Ti2IrRh9 (space group P4/mmm) | HSE | density of states within about 0.4 eV of the Fermi level 0.575 states/eV per atom
trigonal Ni2CoWSi5 (space group P3m1) | GGA-PBEsol (remark: without LO-TO splitting) | top optical phonon 387 cm-1
tetragonal AgAu6 (space group P4/mmm), nickel on the gold site (12-fold site), site fraction 1/24 | HSEsol | density of states within about 0.4 eV of the Fermi level 0.255 states/eV per atom
In4PAsSb2 (space group P-4m2), Ge substituting for Sb, 1 in 8 | r²SCAN | substitution energy 0.9 eV
monoclinic CdAlAg10 (space group C2/m) | WC (remark: doubtful: it includes the strain energy of another functional's geometry) | energy of formation -0.1 eV/atom
Rb2NaIrBr6 (space group P-3m1), (10-10) surface, 12.7 Å film | r²SCAN+D3(BJ)-ATM+SOC (remark: doubtful: it includes the strain energy of another functional's geometry) | surface energy 0.2 J/m2
hexagonal Al3NiY3Ge2(10-10) (space group P-62m), 6.0-Å-thick slab | HSE | work function 3.4 eV
orthorhombic MoZrGe(100) (space group Pnma), 14.0-Å-thick slab | DFT-LDA | density of states within about 0.2 eV of the Fermi level 0.582 states/eV per atom
HfTa5Mo4 (space group P4/mmm) | GGA-PBEsol | elastic constant C33 311.9 GPa | elastic constant C44 57.23 GPa | Poisson's ratio (Hill average) 0.351 | longitudinal speed of sound in a polycrystal 4.603 km/s | transverse speed of sound in a polycrystal 2.208 km/s | elastic Debye temperature 287.8 K
orthorhombic ordered Mg0.25Cd0.5Zn0.25Te (space group Pmm2), sodium on the magnesium site, site fraction 1/4 | HSE (remark: doubtful: it includes the strain energy of another functional's geometry) | substitution energy 1.6 eV
Zr6MoRh (space group I4/mmm) | PET-OMAD-S (machine-learned potential) | bulk modulus 103 GPa
tetragonal Zn2CoSc3(110) (space group P4/mmm), 9.0-Å-thick slab | DFT-LDA | work function 3.8 eV
orthorhombic NiBa4SbO8 (space group Cmmm) | HSE | computed gap between filled and empty levels 1.592 eV | largest spin moment on one atom 1.136 μB
rhombohedral RhKTe2 (space group R3m), tin on the rhodium site, site fraction 1/7 | r²SCAN (remark: doubtful: the moment doesn't fit the electron count, so bands are partly filled on this k-mesh) | computed widest gap near the Fermi level 0.582 eV | computed gap between filled and empty levels 0.000 eV
Ca3TaN3 (space group Cmcm), (001) surface, 12.7 Å film | rSCAN | electron affinity 2.9 eV
Sr5Ga5Bi (space group P-6m2), neutral Sr vacancy (5-fold site), 33-atom cell, from the pure elements | GGA-PBEsol | defect formation energy 1.5 eV
orthorhombic BiSc3Te2(001) (space group Immm), 12.4-Å-thick slab | optB86b-vdW (remark: doubtful: it includes the strain energy of another functional's geometry) | surface energy 0.9 J/m2
tetragonal ZrNi2Ge2(100) (space group P4/nmm), 3.8-Å-thick slab | TM | work function 4.5 eV
rhombohedral MoNb4S10 (space group R3m), neutral vacant niobium site (site 4 of 4), supercell of 45 atoms | r²SCAN+D3(BJ) | density of states within about 0.4 eV of the Fermi level 0.472 states/eV per atom
cubic Ga6IrRuBa2 (space group Fm-3m), nickel on the ruthenium site, site fraction 1/4 | DFT-LDA (remark: doubtful: it includes the strain energy of another functional's geometry) | substitution energy 0.4 eV
monoclinic CrUO4 (space group P21/c) | GGA-PBEsol | net moment 0.7 μB/atom
reidite (ZrSiO4) (space group I41/a), Ir substituting for Si, 12.5% Ir | GGA-PBEsol | net spin moment of the cell 0.999 μB | largest spin moment on one atom 0.593 μB
trigonal ordered Ba0.5Ca0.5CuSi (space group P-3m1), aluminum on the silicon site, site fraction 1/8 | MACE-MPA-0 (machine-learned potential) | substitution energy 0.5 eV
rhombohedral B4PAs2Sb (space group R3m) | HSEsol | computed widest gap near the Fermi level 1.110 eV | computed gap between filled and empty levels 1.110 eV